{"compound": "Ce2PmHoN4", "space_group": "P2/m", "method": "r²SCAN", "net moment μ_net not counting the 4f electrons of Pm and Ho [μB per formula unit]": 0.00}